Calculated properties

A neutral missing O atom in lanthanum ruthenium vanadium oxide (La2RuVO6) (P21/c) (O-rich) was studied in r²SCAN, where its energy of formation equals 4.76 eV.